Computed values

When Zr5NiSn3 (P63/mcm) is calculated with PBEsol, the volume is 20.4 Å^3/atom.
When intermetallic YAl (Cmcm, No. 63) is calculated with PBEsol, the modulus of elasticity in shear is 36 GPa and the E is 90 GPa.